Simulation summary

When RbPb2AsBr2 (space group P-6m2, No. 187) is calculated with DFT (PBEsol), the minimum optical phonon frequency ω_min at the Γ point (imaginary modes negative) is 39.63 cm^-1.

When W2GeSi3 (space group Imma, No. 74) is calculated with MACE-MPA-0 (machine-learned potential), the minimum optical phonon frequency ω_min at the Γ point (imaginary modes negative) is 124.8 cm^-1.

We ran PET-MAD-S 1.6 (machine-learned potential) on CdZnAsI (space group R3m) and found that its minimum optical phonon frequency ω_min at the Γ point (imaginary modes negative) is 44.03 cm^-1.

When Li2CoTiO4 (space group C2/m) is calculated with CHGNet 0.3.0 (machine-learned potential), the minimum optical phonon frequency ω_min at the Γ point (imaginary modes negative) is 74.78 cm^-1.

We ran DFT (PBEsol) on In4GaP3Sb2 (space group R3m, No. 160) and found that its minimum optical phonon frequency ω_min at the Γ point (imaginary modes negative) is 26.01 cm^-1.

We ran PET-OMat-S (machine-learned potential) on Ta2Nb3N5 (space group C2) and found that its minimum optical phonon frequency ω_min at the Γ point (imaginary modes negative) is 187.0 cm^-1.

We ran PET-OMat-S (machine-learned potential) on TaNbP4 (space group Cm, No. 8) and found that its minimum optical phonon frequency ω_min at the Γ point (imaginary modes negative) is 139.2 cm^-1.

We ran DFT (PBEsol) on AuAgIn (space group F-43m, No. 216) and found that its minimum optical phonon frequency ω_min at the Γ point (imaginary modes negative) is 110.8 cm^-1.

When Ru3Rh (space group Cmcm, No. 63) is calculated with PET-OMAD-S (machine-learned potential), the minimum optical phonon frequency ω_min at the Γ point (imaginary modes negative) is 137.7 cm^-1.

When Sb2Te3 (space group Pnma) is calculated with PET-OMat-S+D3(BJ) (machine-learned potential), the minimum optical phonon frequency ω_min at the Γ point (imaginary modes negative) is 12.78 cm^-1.

We ran MEAM (force field) on MnFeNi2 (space group P4mm, No. 99) and found that its minimum optical phonon frequency ω_min at the Γ point (imaginary modes negative) is 118.2 cm^-1.

When Ag2Ni3Sn2 (space group C2/m) is calculated with MACE-MPA-0 (machine-learned potential), the minimum optical phonon frequency ω_min at the Γ point (imaginary modes negative) is 50.93 cm^-1.